r2SCAN + T-matrix and Boltzmann transport predicts that a tin-for-boron substitution (Sn(B)) in cubic boron arsenide (charge +1, no free-carrier scattering, 1e20 defects/cm³) (remark: this method missed its lab check on dopants that give free carriers) has a reduction of the lattice thermal conductivity at 300 K of 90 % and an added thermal resistivity at 300 K of 6.5 m K/kW.
PBEsol (partly with r2SCAN force constants) + T-matrix and Boltzmann transport gives Se on Ge's site in diamond-cubic Ge (Fd-3m) (neutral, 1e20 defects/cm³) (remark: the same calculation in r2SCAN missed its lab check; rough, as its electronic state depends on the k-points; the host's gap nearly or wholly closes in this functional; the force constants are rough) a reduction of the lattice thermal conductivity at 300 K of 35 % and an added thermal resistivity at 300 K of 11 m K/kW.
r2SCAN + T-matrix and Boltzmann transport predicts that a silver-for-silicon substitution (Ag(Si)) in β-silicon carbide (neutral, 3 unpaired electrons, 1e20 defects/cm³) (remark: this method missed its lab check; leaves out scattering by the defect's spin or reorientation; may not be converged in the phonon mesh) has a reduction of the lattice thermal conductivity at 300 K of 60 % and an added thermal resistivity at 300 K of 2.9 m K/kW.
PBEsol (partly with r2SCAN force constants) + T-matrix and Boltzmann transport gives a nitrogen substitutional (N(Si)) in c-silicon (charge +1, no free-carrier scattering, 1e20 defects/cm³) (remark: the same calculation in r2SCAN missed its lab check on dopants that give free carriers) a reduction of the lattice thermal conductivity at 300 K of 23 % and an added thermal resistivity at 300 K of 2.3 m K/kW.
PBEsol (partly with r2SCAN force constants) + T-matrix and Boltzmann transport gives a phosphorus-for-indium substitution (P(In)) in c-indium(III) oxide (C2-symmetric In site, charge +2, no free-carrier scattering, 1e20 defects/cm³) (remark: the same calculation in r2SCAN missed its lab check on dopants that give free carriers; the defect's scattering is probably a little low) a reduction of the lattice thermal conductivity at 300 K of 37 % and an added thermal resistivity at 300 K of 47 m K/kW.
r2SCAN + T-matrix and Boltzmann transport predicts that a bromine substitutional (Br(C)) in carbon (Fd-3m, #227) (charge +1, no free-carrier scattering, 1e20 defects/cm³) (remark: this method missed its lab check on dopants that give free carriers) has a reduction of the lattice thermal conductivity at 300 K of 82 % and an added thermal resistivity at 300 K of 2.0 m K/kW.
HSE06 (partly with r2SCAN force constants) + T-matrix and Boltzmann transport gives a hydrogen interstitial (H(i)) in α-gallium(III) nitride (charge +1, no free-carrier scattering, 1e20 defects/cm³, averaged over directions) (remark: the same calculation in r2SCAN missed its lab check on dopants that give free carriers; the defect's scattering is probably a little low; rough, as an atom is too loosely held to be harmonic) a reduction of the lattice thermal conductivity at 300 K of 58 % and an added thermal resistivity at 300 K of 5.8 m K/kW.
r2SCAN + T-matrix and Boltzmann transport predicts that a hafnium-for-gallium substitution (Hf(Ga)) in indium gallium zinc oxide (R3m, #160) (ordered model, charge +1, no free-carrier scattering, 1e20 defects/cm³, averaged over directions) (remark: this method missed its lab check on dopants that give free carriers; the defect's scattering is probably a little low; the real, disordered material conducts heat much less well; probably a little high, from the phonon mesh) has a reduction of the lattice thermal conductivity at 300 K of 15 % and an added thermal resistivity at 300 K of 7.2 m K/kW.
HSE06 (partly with r2SCAN force constants) + T-matrix and Boltzmann transport predicts that interstitial Si in zinc-blende AlP (F-43m) (charge +2, no free-carrier scattering, 1e20 defects/cm³) (remark: the same calculation in r2SCAN missed its lab check on dopants that give free carriers; the defect's scattering is probably a little low; rough, as an atom is too loosely held to be harmonic) has a reduction of the lattice thermal conductivity at 300 K of 63 % and an added thermal resistivity at 300 K of 16 m K/kW.
r2SCAN + T-matrix and Boltzmann transport predicts that Ca on Ga's site in β-Ga2O3 (C2/m) (octahedral Ga site, charge -1, no free-carrier scattering, 1e20 defects/cm³, averaged over directions) (remark: this method missed its lab check on dopants that give free carriers; the defect's scattering is probably a little low; probably a little high, from the phonon mesh) has a reduction of the lattice thermal conductivity at 300 K of 11 % and an added thermal resistivity at 300 K of 6.8 m K/kW.
HSE06 (partly with r2SCAN force constants) + T-matrix and Boltzmann transport predicts that a fluorine interstitial (F(i)) in cubic boron nitride (charge +1, no free-carrier scattering, 1e20 defects/cm³) (remark: the same calculation in r2SCAN missed its lab check on dopants that give free carriers; the defect's scattering is probably a little low; from a small supercell, whose images affect the defect strongly) has a reduction of the lattice thermal conductivity at 300 K of 44 % and an added thermal resistivity at 300 K of 0.88 m K/kW.
HSE06 (partly with r2SCAN force constants) + T-matrix and Boltzmann transport predicts that an aluminum-for-indium substitution (Al(In)) in cubic indium(III) phosphide (F-43m, #216) (neutral, 1e20 defects/cm³) (remark: the same calculation in r2SCAN missed its lab check) has a reduction of the lattice thermal conductivity at 300 K of 48 % and an added thermal resistivity at 300 K of 13 m K/kW.
r2SCAN + T-matrix and Boltzmann transport gives a silicon-for-phosphorus substitution (Si(P)) in zincblende boron phosphide (F-43m, #216) (charge -1, no free-carrier scattering, 1e20 defects/cm³) (remark: this method missed its lab check on dopants that give free carriers; the change in the bonds probably reaches beyond the atoms calculated) a reduction of the lattice thermal conductivity at 300 K of 5.9 % and an added thermal resistivity at 300 K of 0.13 m K/kW.
r2SCAN + T-matrix and Boltzmann transport predicts that a lanthanum-for-aluminum substitution (La(Al)) in 2H-aluminum nitride (neutral, 1e20 defects/cm³, averaged over directions) (remark: this method missed its lab check) has a reduction of the lattice thermal conductivity at 300 K of 69 % and an added thermal resistivity at 300 K of 6.4 m K/kW.
r2SCAN + T-matrix and Boltzmann transport gives C on Mg's site in MgO (Fm-3m) (charge +2, C relaxed off the site, no free-carrier scattering, 1e20 defects/cm³) (remark: this method missed its lab check on dopants that give free carriers; the defect's scattering is probably a little low) a reduction of the lattice thermal conductivity at 300 K of 33 % and an added thermal resistivity at 300 K of 9.3 m K/kW.
r2SCAN + T-matrix and Boltzmann transport gives a tin-for-gallium substitution (Sn(Ga)) in zincblende gallium(III) arsenide (F-43m, #216) (charge +1, no free-carrier scattering, 1e20 defects/cm³) (remark: this method missed its lab check on dopants that give free carriers; the defect's scattering is probably a little low) a reduction of the lattice thermal conductivity at 300 K of 18 % and an added thermal resistivity at 300 K of 5.3 m K/kW.
r2SCAN + T-matrix and Boltzmann transport gives a tin-for-antimony substitution (Sn(Sb)) in zincblende aluminum antimonide (charge -1, no free-carrier scattering, 1e20 defects/cm³) (remark: this method missed its lab check on dopants that give free carriers; the defect's scattering is probably a little low; the change in the bonds probably reaches beyond the atoms calculated) a reduction of the lattice thermal conductivity at 300 K of 16 % and an added thermal resistivity at 300 K of 3.0 m K/kW.
PBEsol (partly with r2SCAN force constants) + T-matrix and Boltzmann transport predicts that a hydrogen-for-nitrogen substitution (H(N)) in β-silicon nitride (2c (on the threefold axis) N site, charge +2, no free-carrier scattering, 1e20 defects/cm³, averaged over directions) (remark: the same calculation in r2SCAN missed its lab check on dopants that give free carriers; the defect's scattering is probably a little low; this method makes the pure crystal's conductivity far too high; a defect's relative effect may be much too large; rough, as a distortion around the defect is nearly unstable) has a reduction of the lattice thermal conductivity at 300 K of 51 %.
r2SCAN + T-matrix and Boltzmann transport gives a germanium-for-phosphorus substitution (Ge(P)) in zincblende gallium(III) phosphide (F-43m, #216) (charge -1, no free-carrier scattering, 1e20 defects/cm³) (remark: this method missed its lab check on dopants that give free carriers; the defect's scattering is probably a little low) a reduction of the lattice thermal conductivity at 300 K of 42 % and an added thermal resistivity at 300 K of 7.0 m K/kW.
HSE06 (partly with r2SCAN force constants) + T-matrix and Boltzmann transport predicts that a phosphorus-for-aluminum substitution (P(Al)) in α-aluminum oxide (R-3c, #167) (charge +2, no free-carrier scattering, 1e20 defects/cm³, averaged over directions) (remark: the same calculation in r2SCAN missed its lab check on dopants that give free carriers; the defect's scattering is probably a little low) has a reduction of the lattice thermal conductivity at 300 K of 11 % and an added thermal resistivity at 300 K of 3.3 m K/kW.